According to TASK, As_Al near the Al2O3/cation-terminated In0.5Ga0.5As(001) interface (2.1 Å into the amorphous Al2O3 from interface 1, the upper cation-terminated (001) face of In0.5Ga0.5As against Al2O3, at a site bonded to 6 O) (remark: one site in one model; shallow levels aren't counted; includes a wider rearrangement of the stack) has a q (E_VBM ≤ EF ≤ E_CBM, In0.5Ga0.5As) of 0.00 e.